DFT results

| crystal | theory | remark | formation energy with respect to gaseous H2O, CH4, SiH4, HF and H2 [eV] |
|---|---|---|---|
| SiOC(CF3)(CHC(CF3)(O)) adsorbed on Rh(111) | optB88-vdW//rev-vdW-DF2 | the same calculation in rev-vdW-DF2 missed its lab check | 6.30 |